First-principles data

The (210) facet of half-Heusler IrSnTi was studied in r2SCAN meta-GGA, where its surface energy equals 1.54 J/m2. Within r2SCAN meta-GGA, the (101) facet of orthorhombic Al2O6Se [Pnnm] is found to have a surface energy of 1.02 J/m2.